formula; space group; system; method; surface energy γ [J m⁻²]
cubic ZrFe3; Pm-3m, cubic; (111) facet; r²SCAN; 1.75
Bi2MoO6; Pca21; (111) surface; r2SCAN+rVV10; 0.80